Computed values

Compound  Space group  System  Method  Remark  Result
MgC2  P42/mnm  (100) surface, 3.9 Å film  r2SCAN+rVV10  -  ionization energy 6.91 eV
BrSbTe  C2/m  neutral Te vacancy, relative to the pure elements, supercell of 36 atoms  mBEEF  doubtful: it includes the strain energy of another functional's geometry  formation energy E_f 1.00 eV
Co2Sc7Se2(010)  Imm2  film thickness 6.9 Å  DFT (LDA)  -  N(E) within ~0.2 eV of E_F 1.258 states/eV per atom
AsMgPPd5Y  P4mm  -  DFT-HSE06  doubtful: it includes the strain energy of another functional's geometry  enthalpy of formation -0.99 eV atom⁻¹